{"compound": "an O vacancy near the interface of Al2SiO5 on GaN(0001)", "system": "1.1 Å into the amorphous Al2SiO5 from interface 2, the N face, (000-1), of GaN against Al2SiO5, total charge 0, reaction: among the atoms of the O vacancy + H2, a step that breaks Al-Si and H-H and forms Al-H, Al-H, Al-H, O-Si and Si-H", "method": "r2SCAN+rVV10", "remark": "one path at one site in one model; a more direct path may be much lower; not checked against measurements", "energy of the transition state relative to the neutral site alone and H2 in the gas [eV]": 1.86}
{"compound": "regular Al-O bond near the interface of orthorhombic HfO2(100) on amorphous Al2O3", "system": "1.1 Å into the amorphous Al2O3 from interface 1, total charge 0, reaction: Al-O + H2 → Al-H + H-O", "method": "RPBE", "remark": "one path at one site in one model; may include a change elsewhere in the stack; r2SCAN's zero-point terms may not suit the hybrids; not checked against measurements", "energy of the transition state relative to the neutral site alone and H2 in the gas [eV]": 2.89}
{"compound": "normal Al–O bond near the interface of SiO2 with the polar faces of Al0.25Ga0.75N", "system": "0.1 Å into the amorphous SiO2 from interface 1, the metal face, (0001), of Al0.25Ga0.75N against SiO2, total charge 0, reaction: Al-O + H2 → Al-H + H-O", "method": "r2SCAN meta-GGA", "remark": "one path at one site in one model; not checked against measurements", "energy of the transition state relative to the neutral site alone and H2 in the gas [eV]": 0.75, "energy of the final state relative to the neutral site alone and H2 in the gas [eV]": 0.69}